First-principles data

| crystal | system | functional | remark | IR band intensity per simulation cell (electric field along the surface normal) [km/mol] |
|---|---|---|---|---|
| hydroxylated (101) face of α-cristobalite SiO2 with 4.9 OH nm⁻² present as single silanols | band of the O-H stretch of weakly hydrogen-bonded OH bonded to Si (the higher in wavenumber of 2 such; 2 modes per cell) at the reacting site before the step O-HfCl3* + glycol → O-HfCl2(OCH2CH2OH)* + HCl (earlier: HfCl4 binds at O-H and loses Cl as HCl), simulation cell of 1.6 nm² | r2SCAN+rVV10 | not checked against measurements | 82 |